Simulation summary

compound & symmetry & system & functional & mean electron effective mass [electron masses] \\
\hline
ZnCdC$_2$N$_4$ & No. 164 & superlattice with 3/3 periodicity & DFT (PBEsol) & 0.69 \\